First-principles data

Calculations on a Ga atom (neighbours O at 1.84, 1.87, 1.88 and 1.94 Å; nearest metal Zn at 3.05 Å; 3.89 Å from the defect) at an O vacancy (charge +1; the missing O was bonded to 2 Ga and 1 Zn; nearest metals Ga at 1.8 Å, Ga at 1.8 Å, Zn at 2.1 Å, Zn at 2.9 Å and Zn at 3.6 Å) in InGaZnO4 (amorphous, low density, 5.24 g/cm³) with HSE06 on r²SCAN geometries (remark: a learned potential made the glass; the structure isn't a minimum in HSE06; this form is never the stable one in HSE06) yield a net s spin on the atom (in its PAW sphere) of 0.004 electrons, a net p spin on the atom (in its PAW sphere) of 0.004 electrons and a net d spin on the atom (in its PAW sphere) of 0.001 electrons.

Calculations on an In atom (neighbours O at 2.10, 2.11, 2.17, 2.17, 2.26 and 2.29 Å; nearest metal Ga at 2.93 Å; 5.03 Å from the defect) at an O vacancy holding one H (charge 0; as H on metal; the missing O was bonded to 1 In, 1 Ga and 1 Zn; nearest metals Zn at 1.8 Å, Ga at 1.8 Å, In at 2.5 Å, Ga at 3.1 Å and Zn at 3.2 Å) in amorphous In-Ga-Zn oxide (In:Ga:Zn = 1:3:2) with r2SCAN (remark: a learned potential made the glass; this form is never the stable one in HSE06) yield a net s spin on the atom (in its PAW sphere) of 0.004 electrons, a net p spin on the atom (in its PAW sphere) of 0.002 electrons and a net d spin on the atom (in its PAW sphere) of 0.001 electrons.